DFT results

formula  space group  system  functional  remark  result
CrTe2I  C2/m  -  r2SCAN+rVV10  -  maximum local spin moment 3.328 Bohr magnetons
MgGaNO  Pca21  (100) surface, 5.6 Å film  HSE06  -  calculated minimum direct energy gap 3.019 eV
Hf6C3N2O  P-1  neutral C vacancy (site 2 of 2), 36-atom cell, from the pure elements  r2SCAN+D3(BJ)+SOC  doubtful: it includes the strain energy of another functional's geometry  E_f 2.98 eV
SnPd6Ba2P  R-3m  -  PBEsol  doubtful: the average over energy may be far from the value at the Fermi level itself, and can even change the other way  DOS within ~0.4 eV of EF 0.399 states/eV per atom